Computed values

crystal, symmetry, method, result
Ba4Ta2O9, "P-62m, #189", r2SCANh, theoretical least direct gap 4.81 eV; theoretical band gap with spin-orbit coupling 4.77 eV; density 6.76 g/cm³; energy above competing phases 21 meV/atom
chalcopyrite BeSiAs2, I-42d, DFT-HSE06, theoretical least direct gap 1.64 eV; theoretical band gap with spin-orbit coupling 1.54 eV